a 5-layer stack of WSe2 in AbA BcB AbA CaC AcA stacking, sites lettered from the bottom, anions in capitals by HSE06-D3(BJ) on r²SCAN+rVV10 geometries (remark: not checked against measurements) => potential step (top vacuum minus bottom vacuum) 46.6 mV, out-of-plane 2D polarization (positive upward) 0.413 pC/m
4-layer stack of BN in Ab Bc Ca Ab stacking, stacking written from the bottom layer up, anion sites capitalized by HSE06-D3(BJ) on r²SCAN+rVV10 geometries (remark: not checked against measurements) => potential step (top vacuum minus bottom vacuum) 343.3 mV, out-of-plane 2D polarization (positive upward) 3.040 pC/m
5-layer stack of WS2 in AbA BcB CbC BaB AbA stacking, stacking written from the bottom layer up, anion sites capitalized by HSE06-D3(BJ) on r²SCAN+rVV10 geometries (remark: not checked against measurements) => potential step (top vacuum minus bottom vacuum) -98.5 mV, out-of-plane 2D polarization (positive upward) -0.872 pC/m
bilayer of H-MoSTe (S-Mo-Te from the bottom) on MoSe2 in AbA AbA stacking, stacking listed bottom to top, anions in uppercase, layers strained to a common in-plane lattice constant by HSE06-D3(BJ) on r²SCAN+rVV10 geometries (remark: not checked against measurements) => potential step (top vacuum minus bottom vacuum) 1552.2 mV
antiparallel bilayer PtSe2 with AbC AcB stacking, under -4% biaxial strain, stacking listed bottom to top, anions in uppercase by optB86b-vdW (remark: not checked against measurements) => potential step (top vacuum minus bottom vacuum) 72.3 mV, interlayer shear mode (SM) frequency for rigid layers 16.3 1/cm, layer-breathing phonon frequency with the layers treated as rigid 24.0 1/cm, avg. ESP at upper-layer atoms minus avg. ESP at lower-layer atoms 60.8 mV
a bilayer of H-MoSTe (S-Mo-Te from the bottom) on WSe2 in AbA CbC stacking, sites lettered from the bottom, anions in capitals, strained to a common lattice by optB86b-vdW (remark: not checked against measurements) => potential step (top vacuum minus bottom vacuum) 1298.1 mV, interlayer shear mode (SM) frequency for rigid layers 14.3 1/cm, layer-breathing phonon frequency with the layers treated as rigid 25.8 1/cm
stack of α-In2Se3 (fourfold side up), α-In2Se3 (fourfold side down) and α-In2Se3 (fourfold side down) (bottom to top) in AcBbA BaAcB AbBcA stacking, stacking written from the bottom layer up, anion sites capitalized by DFT-LDA (remark: not checked against measurements; rough, as the gap is nearly or fully closed) => potential step (top vacuum minus bottom vacuum) -675.4 mV, out-of-plane 2D polarization (positive upward) -5.980 pC/m
antiparallel bilayer of Bi2Se3 on InSe in AbbA CbAcB stacking, stacking listed bottom to top, anions in uppercase, layers strained to a common in-plane lattice constant by HSE06-D3(BJ) on r²SCAN+rVV10 geometries (remark: not checked against measurements; rough at this method's coarser settings) => potential step (top vacuum minus bottom vacuum) 11.2 mV
an antiparallel bilayer of WSi2N4 on MoSi2N4 in AbBcBbA BaAcAaB stacking, sites lettered from the bottom, anions in capitals, strained to a common lattice by HSE06-D3(BJ) on r²SCAN+rVV10 geometries (remark: not checked against measurements) => potential step (top vacuum minus bottom vacuum) -0.2 mV
bilayer of WSSe (Se-W-S from the bottom) on MoSSe (Se-Mo-S from the bottom) in AbA CbC stacking, stacking listed bottom to top, anions in uppercase, layers strained to a common in-plane lattice constant by HSE06-D3(BJ) on r²SCAN+rVV10 geometries (remark: not checked against measurements) => potential step (top vacuum minus bottom vacuum) -1433.8 mV
AbC AcB-stacked antiparallel heterobilayer of SnSe2 on ZrSe2, stacking listed bottom to top, anions in uppercase, layers strained to a common in-plane lattice constant by optB86b-vdW (remark: not checked against measurements) => potential step (top vacuum minus bottom vacuum) 77.1 mV, interlayer shear mode (SM) frequency for rigid layers 15.7 1/cm, layer-breathing phonon frequency with the layers treated as rigid 30.1 1/cm
bilayer of WSSe (S-W-Se from the bottom) in AbA CbC stacking, stacking written from the bottom layer up, anion sites capitalized by optB86b-vdW (remark: not checked against measurements) => potential step (top vacuum minus bottom vacuum) 1361.7 mV, interlayer shear mode (SM) frequency for rigid layers 11.1 1/cm, layer-breathing phonon frequency with the layers treated as rigid 24.9 1/cm
parallel bilayer of PtSe2 on GaSe in AbbA AbC stacking, stacking listed bottom to top, anions in uppercase, layers strained to a common in-plane lattice constant by HSE06-D3(BJ) on r²SCAN+rVV10 geometries (remark: not checked against measurements) => potential step (top vacuum minus bottom vacuum) -50.9 mV
AbA-CbC-stacked bilayer of Janus WSSe (S-W-Se, bottom to top) on MoSe2, stacking listed bottom to top, anions in uppercase, layers strained to a common in-plane lattice constant by HSE06-D3(BJ) on r²SCAN+rVV10 geometries (remark: not checked against measurements) => potential step (top vacuum minus bottom vacuum) 704.4 mV
AbbA BccB stacking configuration of a parallel GaS bilayer, stacking written from the bottom layer up, anion sites capitalized by r²SCAN+rVV10 (remark: not checked against measurements) => potential step (top vacuum minus bottom vacuum) -10.2 mV, avg. ESP at upper-layer atoms minus avg. ESP at lower-layer atoms -10.6 mV, net number of electrons transferred per unit area from the lower layer to the upper layer 0.52 ×10¹² cm⁻²
parallel bilayer of MoSe2 on WSe2 in AbA AbA stacking, stacking listed bottom to top, anions in uppercase, layers strained to a common in-plane lattice constant by rev-vdW-DF2 (remark: not checked against measurements) => potential step (top vacuum minus bottom vacuum) -19.6 mV
4-layer stack of InSe in AbbA CaaC AccA CaaC stacking, stacking written from the bottom layer up, anion sites capitalized by HSE06-D3(BJ) on r²SCAN+rVV10 geometries (remark: not checked against measurements) => potential step (top vacuum minus bottom vacuum) -0.6 mV, out-of-plane 2D polarization (positive upward) -0.005 pC/m
an antiparallel bilayer of GaSe-type AlS on H-MoTe2 in AbA AccA stacking, sites lettered from the bottom, anions in capitals, strained to a common lattice by rev-vdW-DF2 (remark: not checked against measurements) => potential step (top vacuum minus bottom vacuum) 19.3 mV
bilayer of WSSe (S-W-Se from the bottom) on WSe2 in AbA AbA stacking, stacking listed bottom to top, anions in uppercase, layers strained to a common in-plane lattice constant by optB86b-vdW (remark: not checked against measurements) => potential step (top vacuum minus bottom vacuum) 670.4 mV
4-layer stack of WSi2N4 in AbBcBbA BcCaCcB AbBcBbA BcCaCcB stacking, stacking written from the bottom layer up, anion sites capitalized by HSE06-D3(BJ) on r²SCAN+rVV10 geometries (remark: not checked against measurements) => potential step (top vacuum minus bottom vacuum) 127.6 mV, out-of-plane 2D polarization (positive upward) 1.130 pC/m
untwisted (0°) bilayer of HfSe2 atop GaSe with the bottom-to-top stacking sequence AbbA CaB, stacking listed bottom to top, anions in uppercase, layers strained to a common in-plane lattice constant by HSE06-D3(BJ) on r²SCAN+rVV10 geometries (remark: not checked against measurements) => potential step (top vacuum minus bottom vacuum) 40.7 mV
parallel heterobilayer of PtSe2 on SnS2 with AbC BcA stacking, stacking listed bottom to top, anions in uppercase, layers strained to a common in-plane lattice constant by rev-vdW-DF2 (remark: not checked against measurements) => potential step (top vacuum minus bottom vacuum) 83.4 mV, interlayer shear mode (SM) frequency for rigid layers 18.4 1/cm, layer-breathing phonon frequency with the layers treated as rigid 31.3 1/cm
an antiparallel bilayer of SnS2 on H-MoTe2 in AbA AcB stacking, sites lettered from the bottom, anions in capitals, strained to a common lattice by HSE06-D3(BJ) on r²SCAN+rVV10 geometries (remark: not checked against measurements) => potential step (top vacuum minus bottom vacuum) 21.8 mV
bilayer of MoSSe (Se-Mo-S from the bottom) on MoSe2 in AbA AbA stacking, stacking listed bottom to top, anions in uppercase, layers strained to a common in-plane lattice constant by rev-vdW-DF2 (remark: not checked against measurements) => potential step (top vacuum minus bottom vacuum) -731.6 mV
bilayer of α-In2Se3-type Ga2Se3 (fourfold side down) in AbBcA BaAcB stacking, stacking written from the bottom layer up, anion sites capitalized by HSE06-D3(BJ) on r²SCAN+rVV10 geometries (remark: not checked against measurements) => potential step (top vacuum minus bottom vacuum) -2593.1 mV
bilayer of α-In2Se3-type Ga2S3 (fourfold side down) in AbBcA BcCaB stacking, stacking written from the bottom layer up, anion sites capitalized by r²SCAN+rVV10 (remark: not checked against measurements) => potential step (top vacuum minus bottom vacuum) -3141.0 mV, net number of electrons transferred per unit area from the lower layer to the upper layer -1.29 ×10¹² cm⁻²
monolayer H-WSTe (S-W-Te from bottom to top) on monolayer WSe2 with AbA BaB stacking, stacking listed bottom to top, anions in uppercase, layers strained to a common in-plane lattice constant by HSE06-D3(BJ) on r²SCAN+rVV10 geometries (remark: not checked against measurements) => potential step (top vacuum minus bottom vacuum) 1479.4 mV
antiparallel bilayer of SnS2 on HfS2 in AbC CbA stacking, stacking listed bottom to top, anions in uppercase, layers strained to a common in-plane lattice constant by optB86b-vdW (remark: not checked against measurements) => potential step (top vacuum minus bottom vacuum) 66.0 mV
antiparallel bilayer SnSe2 with AbC AcB stacking, under +4% biaxial strain, stacking listed bottom to top, anions in uppercase by HSE06-D3(BJ) on r²SCAN+rVV10 geometries (remark: not checked against measurements) => potential step (top vacuum minus bottom vacuum) 29.5 mV
an antiparallel bilayer of WS2 on MoS2 midway between AbA BaB and AbA CbC stacking, sites lettered from the bottom, anions in capitals, strained to a common lattice by HSE06-D3(BJ) on r²SCAN+rVV10 geometries (remark: not checked against measurements) => potential step (top vacuum minus bottom vacuum) 19.7 mV
bilayer of MoSSe (S-Mo-Se from the bottom) in AbA BcB stacking, stacking written from the bottom layer up, anion sites capitalized by HSE06-D3(BJ) on r²SCAN+rVV10 geometries (remark: not checked against measurements) => potential step (top vacuum minus bottom vacuum) 1442.0 mV
parallel bilayer of boron phosphide on WS2 in AbA Bc stacking, stacking listed bottom to top, anions in uppercase, layers strained to a common in-plane lattice constant by rev-vdW-DF2 in Quantum ESPRESSO on VASP's geometries (remark: not checked against measurements) => potential step (top vacuum minus bottom vacuum) 181.6 mV